According to LAK with a full core hole on r²SCAN geometries, an O atom (neighbours Ga at 1.82 Å (which has 4 O), Ga at 1.85 Å (5 O), Zn at 1.94 Å (4 O)) in amorphous oxide with a metal composition of In:Ga:Zn = 2:3:1 (pristine, quenched model 3, 1 eV broadening, energies calibrated against the measured ZnO peak) (remark: such values missed their lab check; a learned potential made the glass) has an O K-edge absorption onset at a cross section of 0.25 Mb of 532.83 eV, an absorption-weighted mean photon energy ⟨E⟩ at the O K edge from 528 to 548 eV of 538.66 eV, an O K-edge XAS peak position (1st of 2 peaks) of 535.2 eV and a photon energy of O K-edge absorption peak 2 of 2 of 546.5 eV.
At the r²SCAN with HSE06 band edges level, a W_B center in Al7BN8 (Cm, monoclinic) (chemically ordered alloy) (remark: spin-orbit coupling matters here, and is left out; less sure for a partly filled d or f shell; an unsure finite-size correction; the host's gap may be too narrow) shows an E(2+/3+) - E_VBM of 1.53 eV and an E_CBM - E(2+/3+) of 3.55 eV.
At the r²SCAN on r²SCAN+rVV10 geometries level, a surface F atom (bonded to Hf, and to Zr of the adsorbate; 0.6 Å below the adsorbate-free surface's top heavy atom) beside intact adsorbed ZrCl4 on fluorinated (-111) surface of monoclinic HfO2 with 18.3 F atoms per nm² (surface concentration Γ = 0.76 nm⁻²) (remark: the surface is metastable, as it has a lower form; partly dissociated, with a bond stretched by over 18%) shows a ground-state Bader charge of F of -0.73 e and a net Bader charge of the core-ionized fluorine atom, core-hole charge included of -0.01 e.
According to HSE06 on r²SCAN geometries, an In atom (bonded to 6 O; to 5 O without the defect; 3.19 Å from the defect) at an O vacancy holding one H (charge +1; as H on metal; the missing O was bonded to 3 Ga; nearest metals Ga at 1.7 Å, Ga at 1.9 Å, Ga at 2.2 Å, In at 3.2 Å and Ga at 3.7 Å) in amorphous In-Ga oxide (In:Ga = 1:2) (remark: such values missed their lab check, which had only other elements; a learned potential made the glass; includes a lasting rearrangement of the glass; the sign means little, as η is near 1) has a C_Q(¹¹⁵In) of 307 MHz.